DFT results

We ran RPBE on stannite Cu2HgSiTe4 [I-42m] and found that its calculated bandgap is 0.25 eV.
Experiment gives unstrained TiO2 (rutile, P42/mnm) a band gap of 3.0 eV (bulk). We ran DFT (LDA) on rutile (TiO2) (under biaxial strain of -1% in the (001) plane) and found that its calculated bandgap is 1.81 eV.
We ran DFT-PBEsol on Ag5CuSn2 [Pmm2] (under biaxial strain of -1.5% in the (001) plane) and found that its calculated bandgap is 0.00 eV.
When CdSnO2 [P2_1/m] is calculated with PBE0@PBE, the calculated bandgap is 1.84 eV.